Crystal; Space group; Case; Theory; Remark; Result; expt.
WSSe; -; sheet; PW91; doubtful; ionization energy 5.54 eV; -
Bi2SbTe3; P3m1; -; PBE+D3(BJ); -; "lattice constant a 4.385 Å; lattice constant c 23.65 Å"; -
ordered K0.8Na0.2Cl(010); Immm; t_film = 6.2 Å; DFT-PBEsol; -; surface energy 0.12 J/m2; -
orthorhombic MgSiN2; Pna21; (100) surface, 8.0 Å film; DFT-PBE; -; surface energy 1.82 J/m2; -
TaWSe4; Cm; -; DFT-PBE; doubtful: it includes the strain energy of another functional's geometry; formation energy -0.65 eV/atom; -
Ga2Al2SiO8; Cm; -; SevenNet-0 (machine-learned potential); -; "shear modulus (Hill average) 84.38 GPa; Young's modulus (Hill average) 216.7 GPa; Poisson's ratio (Hill average) 0.284; longitudinal speed of sound in a polycrystal 8.052 km/s; transverse speed of sound in a polycrystal 4.421 km/s; elastic Debye temperature 673.5 K"; -
InGaAs2; P3m1; Ge substituting for As (next to 1 Ga and 3 In), 1 in 18; DFT-HSE06; -; largest spin moment on one atom 0.237 μB; -
rutile iridium(IV) oxide; -; neutral O_i, 24 atoms per supercell; DFT-PBE; -; density of states within about 0.4 eV of the Fermi level 0.480 states/eV per atom; -
zinc-blende silver monochloride; -; -; HSE06+D3(BJ); -; calculated band gap 2.72 eV; AgCl (Fm-3m): band gap 3.28 eV
WMoS2Se2; P3m1; P_S (site 1 of 4), 1 out of 12; r2SCAN+D3(BJ); doubtful; "net spin moment of the cell 0.390 μB; largest spin moment on one atom 0.082 μB"; -
CoNi3Si8; Pmmm; Fe substituting for Ni (site 2 of 2), 1 in 6; DFT (LDA); doubtful; density of states within about 0.4 eV of the Fermi level 0.198 states/eV per atom; -
NbMoS4; Pmma; Bi_Nb, 1 out of 4; PET-OMat-S (machine-learned potential); doubtful: it includes the strain energy of another functional's geometry; substitution energy 5.73 eV; -